HSE06-D3(BJ)//r2SCAN+rVV10 gives the etch step (*Si)(*SiH)2Si• + COF2(g) → (*Si)(*SiH)2SiF + COF(g) (the dangling bond taking F from COF2) on Si(110), with one H on each top Si atom (1.25 nm² cell) (remark: its k-points omit Γ, so the gap may be too wide) a lowest unoccupied level of the slab (after the step, with any gaseous product gone, relative to vacuum) of -3.18 eV.